Calculated properties

[DFT-r2SCAN] yttrium indium sulfide Y8InS4 [No. 87]: net moment = 0.00 μB/atom
[DFT-r2SCAN] HfZrCu2Ga2 [Pmc21] (remark: the magnetic order is undecided): net moment = 0.08 μB/atom